Simulation summary

We ran HSE06 hybrid DFT on In on Hf's site next to interstitial Cu in monoclinic HfO2 (P21/c) (charge +1, spin 1/2, about C1 symmetry, nucleus: O with 1 Cu at 1.90 Å, 2 Hf at 2.09 to 2.17 Å and 1 In at 2.25 Å, 1.9 Å from the atom with the most spin) and found that its principal ¹⁷O hyperfine value (smallest in size) is -17.6 MHz, its principal ¹⁷O hyperfine value (middle in size) is -17.6 MHz, its principal ¹⁷O hyperfine value (largest in size) is -67.1 MHz and its core-polarization part of the isotropic ¹⁷O hyperfine coupling is 13.0 MHz.
When a Hf dopant on a Zr site paired with the O self-interstitial in monoclinic ZrO2 (charge -1, spin 1/2, about C1 symmetry, nucleus: O with 2 O at 2.04 to 2.33 Å and 3 Zr at 2.11 to 2.35 Å, part of the defect and with the most spin) is calculated with HSE06 hybrid DFT (remark: this charge is never the stable one), the principal ¹⁷O hyperfine value (smallest in size) is 40.6 MHz, the principal ¹⁷O hyperfine value (middle in size) is 41.4 MHz, the principal ¹⁷O hyperfine value (largest in size) is -251 MHz and the core-polarization part of the isotropic ¹⁷O hyperfine coupling is 85.4 MHz.
We ran HSE06 hybrid DFT on a W dopant on a Hf site paired with a Zr vacancy defect in ordered Hf0.5Zr0.5O2 (Pc, no. 7) (polar orthorhombic phase, Hf and Zr in alternate (001) planes, charge -3, spin 1/2, about C1 symmetry, nucleus: O with 1 W at 2.06 Å, 1 Hf at 2.07 Å and 1 Zr at 2.16 Å, 2.06 Å from the atom with the most spin) and found that its principal ¹⁷O hyperfine value (smallest in size) is 2.24 MHz, its principal ¹⁷O hyperfine value (middle in size) is 3.29 MHz, its principal ¹⁷O hyperfine value (largest in size) is -13.1 MHz and its core-polarization part of the isotropic ¹⁷O hyperfine coupling is 2.94 MHz.
We ran HSE06 hybrid DFT on C on O's site next to Si on Al's site in α-Al2O3 (R-3c) (charge +2, spin 1/2, about C1 symmetry, nucleus: O with 3 Al at 1.88 to 2.00 Å and 1 Si at 1.92 Å, 2.75 Å from the atom with the most spin) and found that its principal ¹⁷O hyperfine value (smallest in size) is -7.20 MHz, its principal ¹⁷O hyperfine value (middle in size) is -7.29 MHz, its principal ¹⁷O hyperfine value (largest in size) is -17.6 MHz and its core-polarization part of the isotropic ¹⁷O hyperfine coupling is 2.38 MHz.